Zn2Ni9O13 (C2/m)
functional: r2SCAN
mass density: 6.56 g/cm3
energy above the convex hull of competing phases: 81 meV atom⁻¹
cohesion energy: 4.56 eV atom⁻¹
DOS at E_F: 0.26 per eV per atom

LaRhZn (Pnma)
functional: r2SCAN+rVV10
mass density: 8.39 g/cm3
energy above the convex hull of competing phases: -23 meV atom⁻¹
cohesion energy: 4.60 eV atom⁻¹
DOS at E_F: 0.51 per eV per atom